DFT results

optB88-vdW//rev-vdW-DF2 run on adsorbed CH3O on Ru(0001) (remark: the same calculation in rev-vdW-DF2 missed its lab check) finished: formation energy w.r.t. CH4(g) + H2O(g) + H2(g) = 0.28 eV
RPBE//rev-vdW-DF2 run on adsorbed SiSiSi on Mo(110) (remark: the same calculation in rev-vdW-DF2 missed its lab check) finished: formation energy referenced to gas-phase SiH4 and H2 = -2.60 eV
HISS run on interstitial molecular N2 in amorphous InGaZnO4, site: beside a void, form at q = 0: N2 molecule, metal bonds: none on either N, EC − EF = 0 eV, reference: N2(g) (remark: a learned potential made the glass; not checked against measurements; without dispersion; one site in one model) finished: defect formation energy, q = 0 = 0.78 eV
rev-vdW-DF2 run on adsorbed CH3NC on Rh(111) (remark: this method missed its lab check) finished: formation energy w.r.t. CH4(g) + NH3(g) + H2(g) = 2.12 eV